DFT results

HSE gives In on Hf's site next to a vacancy of O in monoclinic HfO2 (P21/c) (charge -2, spin 1/2, on the O site with 3 Hf at a mean 2.08 Å, about C1 symmetry, nucleus: Hf with 6 O at 2.10 to 2.24 Å, with the most spin) a N↑ − N↓ in the atom's Voronoi cell of 0.377 electrons, a net s-electron spin within the atom's projector augmented-wave sphere of 0.002 electrons, a p-projected spin magnetization within the atom's PAW sphere of 0.004 electrons and an integrated d spin density inside the atomic PAW sphere of 0.290 electrons.
DD-PBE0 on HSE06 geometries gives the complex formed by As at a substitutional site and Pt at a substitutional site (AsSi–PtSi) in diamond cubic Si (Fd-3m) (charge 0, spin 1/2, about Cs symmetry, nucleus: Si with 4 Si at 2.35 to 2.39 Å, 3.79 Å from the atom with the most spin, mean of 2 alike) a N↑ − N↓ in the atom's Voronoi cell of 0.023 electrons.
PBEsol on HSE06 geometries predicts that the complex formed by substitutional C on the Si site and an O interstitial (C_Si–O_i) in α-quartz SiO2 (charge +1, spin 1/2, about C1 symmetry, nucleus: Si with 4 O at 1.60 to 1.61 Å, 3.51 Å from the atom with the most spin) has a N↑ − N↓ in the atom's Voronoi cell of 0.000 electrons.
HSE gives substitutional Fe on the Si site (FeSi) in 4H-SiC (4H polytype, charge +2, spin 1, on the hexagonal site of Si, about C3v symmetry, nucleus: Fe with 4 C at 1.91 Å, part of the defect and with the most spin) (remark: may be spin-contaminated) a N↑ − N↓ in the atom's Voronoi cell of 2.826 electrons, a net s-electron spin within the atom's projector augmented-wave sphere of 0.023 electrons, a p-projected spin magnetization within the atom's PAW sphere of -0.027 electrons and an integrated d spin density inside the atomic PAW sphere of 2.737 electrons.
HSE predicts that Al on Si's site next to a vacancy of N in beta-Si3N4 (P63/m) (charge -1, spin 1/2, on the N site with 3 Si at a mean 1.73 Å, about Cs symmetry, nucleus: Si with 3 N at 1.75 to 1.76 Å, 3.02 Å from the atom with the most spin) has a N↑ − N↓ in the atom's Voronoi cell of 0.264 electrons, a net s-electron spin within the atom's projector augmented-wave sphere of 0.061 electrons, a p-projected spin magnetization within the atom's PAW sphere of 0.086 electrons and an integrated d spin density inside the atomic PAW sphere of 0.007 electrons.